compound & space group & system & functional & remark & result \\
\hline
Nb5Mo4Ru (110) & P4/mmm & 9.0 Å film & r2SCAN & - & mean density of states in a window of roughly ±0.2 eV centred on E_F 0.790 states/eV per atom \\
YCoAl2 & - & (001)-oriented film, about 14 Å thick, with Si for the outermost Al & BEEF-vdW & - & mean density of states in a window of roughly ±0.2 eV centred on E_F 0.676 states/eV per atom \\
NiAs-type titanium(II) selenide (11-20) & - & 10.1 Å film & WC & - & mean density of states in a window of roughly ±0.2 eV centred on E_F 0.839 states/eV per atom \\
Mg4La2NiAu & Amm2 & - & MS1 & - & mean density of states in a window of roughly ±0.2 eV centred on E_F 0.554 states/eV per atom \\
W6Ni7 (10-11) & R-3m & 8.0 Å film & r2SCAN & - & mean density of states in a window of roughly ±0.2 eV centred on E_F 1.034 states/eV per atom \\
DyRh2Si2 (100) & I4/mmm & 4.0 Å film & PBEsol & doubtful & mean density of states in a window of roughly ±0.2 eV centred on E_F 1.873 states/eV per atom; spin polarization near E_F -65.70 % \\
Ge2SnTe4 (110) & C2/m & 15.5 Å film & r2SCAN+SOC & - & mean density of states in a window of roughly ±0.2 eV centred on E_F 0.316 states/eV per atom \\
BaPd2Sb2 & P4/nmm & (100) surface, 4.7 Å film & r2SCAN & - & mean density of states in a window of roughly ±0.2 eV centred on E_F 0.506 states/eV per atom \\
alpha-CTa2 & P-3m1 & (11-20) surface, 6.2 Å film & r2SCAN & - & mean density of states in a window of roughly ±0.2 eV centred on E_F 0.875 states/eV per atom \\
V3AgS6 (11-20) & R-3 & 10.9 Å film & PBEsol & doubtful: the cells may differ in a second way, such as a distortion that only some of them made, so their differences needn't come from the stated change & mean density of states in a window of roughly ±0.2 eV centred on E_F 0.449 states/eV per atom \\
Sc3AsTe2 (010) & C2/c & 18.0 Å film & optB88-vdW & - & mean density of states in a window of roughly ±0.2 eV centred on E_F 0.724 states/eV per atom \\
Hf2Ni4ZnIn & - & (10-10)-oriented film, about 7 Å thick, with Co for the outermost Ni & PBEsol & - & mean density of states in a window of roughly ±0.2 eV centred on E_F 0.741 states/eV per atom \\